Simulation summary

delta3-molybdenum mononitride (-1.5% uniaxial strain along [0001]) was studied in MACE-MPA-0 (machine-learned potential), where its energy relative to the unstrained cell equals 4.169 meV/atom and its uniaxial stress, positive in tension equals -8.746 GPa.
Within GGA-PBE, Zr3Ta5C8 [R-3m, no. 166] (+1.6% uniaxial strain along [0001], other dimensions held) is found to have a density of states within about 0.4 eV of the Fermi level of 0.284 states/eV per atom.
Hf2SiN4 [I-42d, no. 122] (+2.4% biaxial strain in the (001) plane) was studied in GGA-PBE, where its volume equals 12.8 Å³/atom.
Within GGA-PBEsol, MoWO6 [Amm2, no. 38] (+1.6% biaxial strain in the (001) plane) is found to have an electron effective mass of 0.40 m_e.
InGaP2 [P3m1, no. 156] (-0.8% biaxial strain in the (0001) plane) was studied in GGA-PBE, where its strain normal to the (0001) plane equals 0.344 %.
A sheet of ZrSnS2Se2 (+3% biaxial strain in its plane) was studied in HSE, where its electron affinity equals 5.61 eV.
Within GGA-PBEsol, PtCu2 [I4/mmm] is found to have a formation energy of -0.10 eV/atom.
Within rev-vdW-DF2, Ta4Si3Ge [Pmmm, no. 47] is found to have a computed band gap of 0.00 eV.
CsCl-type cobalt monosilicide was studied in r²SCAN, where its volume equals 10.5 Å³/atom.
PtPdAuIn [Pmm2] (+1% biaxial strain in the (001) plane) was studied in GGA-PBEsol, where its density of states within about 0.2 eV of the Fermi level equals 0.301 states/eV per atom and its mean Fermi velocity equals 8.019 10⁵ m/s.
Within GGA-PBE, LaLuO3 (lanthanum lutetium oxide) [P3m1, no. 156] (-1.6% biaxial strain in the (0001) plane) is found to have a computed smallest direct gap of 4.442 eV. Experimentally, unstrained LaLuO3 (perovskite, Pnma) has an optical gap of 5.6 eV.
MnFeNi6 [P4/mmm] was studied in PET-OMat-S (machine-learned potential), where its elastic constant C44 equals 134.3 GPa, its Poisson's ratio (Hill average) equals 0.269, its longitudinal speed of sound in a polycrystal equals 5.846 km/s, its transverse speed of sound in a polycrystal equals 3.289 km/s and its elastic Debye temperature equals 487.6 K.
Within optB88-vdW, SnGeO2 [P4/nmm] (+3% uniaxial strain along [110]) is found to have a volume of 17.5 Å³/atom.
ZrPdSi4 [Amm2, no. 38] was studied in GGA-PBEsol, where its density equals 5.614 g/cm³, its mean distance to the nearest neighbour equals 2.565 Å, its lattice constant a equals 3.696 Å, its lattice constant b equals 3.768 Å, its lattice constant c equals 13.16 Å and its mean distance from the Pd site to its 10 nearest neighbours equals 2.674 Å.
Within PW91, AlTaO4 (aluminum orthotantalate) [Cmc21, no. 36] is found to have a computed smallest direct gap of 3.223 eV.
Within PET-OMat-S (machine-learned potential), pyrite-type CdSe2 is found to have a formation energy of -0.34 eV/atom.